Task: estimate the DFT (r2SCAN) result for RbHIF7 (P-1).
Answer: B/G ratio 2.24, longitudinal elastic wave velocity (v_l) 2.66 km s⁻¹, shear wave velocity 1.41 km s⁻¹, average sound speed v_avg 1.58 km s⁻¹, Debye temp. 190 K and amorphous limit of the lattice thermal conductivity 0.50 W/m·K